Computed values

formula	space group	functional	remark	result
Sr17MnCu18P18	P3m1, trigonal	r²SCAN	the magnetic order is undecided	net spin moment 0.00 μB/atom
Y2ZrO5	Pnma	r²SCAN	-	bulk elastic modulus 187 GPa